{"compound": "epsilon-TiH2", "space_group": "I4/mmm", "method": "DFT-PBEsol", "remark": "doubtful", "mean magnitude of the group velocity on the Fermi surface [10⁵ m/s]": 2.269}